Within mBEEF, KRbI₂O₆ [Pm, #6] (remark: doubtful: the cell and its end members may not have kept one structure) is found to have a mixing enthalpy with respect to Pmn21 RbIO₃ and Pmn21 KIO₃ of 1.690 meV atom⁻¹.